Computed values

Q: What does GGA-PBEsol give for HfAl2Ru3 (P-3m1)?
A: The Drude plasma energy (along c) is 4.225 eV, the resistivity times mean free path, ρλ (mean over directions) is 11.30 10⁻¹⁶ Ω m², the resistivity times mean free path, ρλ (in the basal plane) is 11.06 10⁻¹⁶ Ω m², the resistivity times mean free path, ρλ (along c) is 11.83 10⁻¹⁶ Ω m², the energy of mixing from HfRu and AlRu in the Pm-3m structure is -19.08 meV/atom and the Poisson's ratio (Hill average) is 0.296.